Simulation summary

## Ni2BeGe2 (space group P-3m1)
r²SCAN results
E_form: -0.20 eV/atom

## Mo1 Na1 O6 V1 (space group Pc)
r²SCAN results
E_form: -2.26 eV/atom